Formula	Space group	Functional	Result
BiInPd2Zr2	I-42d	r²SCAN	effective mass of electrons in the (001) plane 0.60 m_0; electron effective mass along [001] 0.61 m_0
In3V2F9	R-3c	r2SCAN+U	electron effective mass along [001] 27 m_0
magnesium ditelluride	Pnnm	r2SCAN+rVV10	conduction-band effective mass along b 0.33 m_0; electron effective mass along [001] 0.43 m_0; electron effective mass along a 0.72 m_0
RbCaAsO4	Cmcm	r²SCAN	electron effective mass along a 0.43 m_0; electron effective mass along [001] 0.49 m_0; conduction-band effective mass along b 0.50 m_0
SnIn2Br2Cl2	C2/m	r2SCAN+rVV10	conduction-band effective mass along b 0.34 m_0; m_e* at 16° from c 0.54 m_0; CB effective mass m_e* at 16° from the a* direction 1.4 m_0
TiPmCsSe4	P21/m	r2SCAN+rVV10	conduction-band effective mass along b 0.98 m_0; electron effective mass m_e* at 12° from a 4.1 m_0; m_e* (12° from c*) 7.3 m_0
Li2SrNiH8	P-3m1	r²SCAN	effective mass of electrons in the (001) plane 0.47 m_0; electron effective mass along [001] 0.52 m_0
UTl2K3S6	P-1	r2SCAN+rVV10	electron effective mass along a 1.9 m_0